Calculated properties

sodium titanium oxide (NaTiO2) (Pmmn) was studied in r2SCAN, where its density equals 4.05 g/cm³, its cohesive energy equals 5.52 eV/atom and its states at Fermi level equals 0.167 per eV per atom.

Within PBE, lead chloride (PbCl3) (R-3) is found to have a density of 4.15 g/cm³, an energy above competing phases of 57 meV/atom and a cohesive energy of 2.65 eV/atom.

Within r2SCAN, CuPS (Pnma) is found to have a density of 4.05 g/cm³, an energy above competing phases of 3 meV/atom and a cohesive energy of 3.71 eV/atom.

Within r2SCAN, PbHfS3 (Pnma) is found to have a density of 6.94 g/cm³, an energy above competing phases of 45 meV/atom and a cohesive energy of 4.93 eV/atom. Measurements on PbHfS3 (Pnma) find a density of 6.84 g/cm³ (orthorhombic, X-ray density).

bismuth chromium oxide (Bi6Cr2O15) (Ccc2) was studied in r2SCAN+rVV10, where its density equals 7.48 g/cm³, its energy above competing phases equals -34 meV/atom and its cohesive energy equals 4.45 eV/atom.

sodium rhenium chloride (Na2ReCl6) (R-3) was studied in r2SCAN+rVV10, where its density equals 3.42 g/cm³ and its cohesive energy equals 3.49 eV/atom.

high-temperature cubic potassium chlorate(VII) was studied in r2SCAN, where its density equals 2.22 g/cm³, its energy above competing phases equals 86 meV/atom and its cohesive energy equals 2.93 eV/atom. Measurements on it find a density of 2.177 g/cm³ (cubic, 613 K, X-ray density, X-ray powder diffraction).

Within r2SCAN, LaNi4Ga2As2 (I4/mmm) is found to have a density of 8.07 g/cm³, an energy above competing phases of 60 meV/atom, a cohesive energy of 4.41 eV/atom and a states at Fermi level of 0.50 per eV per atom.